Computed values

NbTa2N3 [P-6] by revPBE → density of states within about 0.4 eV of the Fermi level 0.121 states/eV per atom
GeSiN2O [Cc], (010) facet, 11.4 Å film by PBE → electron affinity 4.24 eV
LaLiSb2 [P4/nmm], calcium incorporated on the lanthanum sublattice, 1 in 8 by RPBE (remark: doubtful) → density of states within about 0.4 eV of the Fermi level 0.295 states/eV per atom
WGeSi [C2/m], neutral missing tungsten atom, 36-atom cell by PBE → density of states within about 0.4 eV of the Fermi level 0.178 states/eV per atom
ordered CuIn0.25Ga0.75O2 [P2/m], mercury incorporated on the copper sublattice (site 1 of 2), 1 in 8 by r2SCAN+D3(BJ) → calculated widest gap near the Fermi level 0.448 eV, calculated gap between filled and empty levels 0.000 eV
VFeSi2 [P21], (100) facet, 13.7 Å film by PBE (remark: doubtful) → density of states within about 0.2 eV of the Fermi level 0.975 states/eV per atom
ordered Si0.5Ge0.5 [Imm2], neutral silicon-on-germanium antisite defect (site 4 of 5), 50-atom cell, Ge-rich by PBE → formation energy -0.08 eV
ordered Hf0.5Zr0.5O2 [P21/c], (001) facet, 5.4 Å film by LDA → ionization energy 7.03 eV
CrV [Pm-3m] by PBEsol → density of states within about 0.4 eV of the Fermi level 0.892 states/eV per atom
ordered In0.375Ga0.375Al0.25As [P3m1], silicon incorporated on the gallium sublattice (site 2 of 3), 1 in 9 by PET-OMat-S+D3(BJ) (machine-learned potential) → substitution energy 1.03 eV
MoW2Ge2Si4 [Imm2], (110) facet, 9.3 Å film by r2SCAN → density of states within about 0.2 eV of the Fermi level 0.439 states/eV per atom
YSc2N3 [P2/m], neutral F interstitial, 24-atom cell, from the pure elements by PW91 (remark: doubtful: it includes the strain energy of another functional's geometry) → formation energy -1.19 eV
TaNbC2 [P-6m2], W substituting for Nb, 1 in 8 by MACE-MPA-0 (machine-learned potential) → substitution energy 0.82 eV
ordered Hf0.5Zr0.5S2 [P2/m], isolated sheet, 1 layer by LDA → calculated smallest direct gap 0.984 eV
ordered Mg0.5Zn0.5Se [P63mc], (10-10) facet, 10.8 Å film by LDA (remark: doubtful: it includes the strain energy of another functional's geometry) → surface energy 0.54 J/m²
ordered Ag2Se0.5Te0.5 [Pc] by PBEsol (remark: doubtful: the gap is so narrow that the bands may be crossed or inverted) → calculated band gap 0.08 eV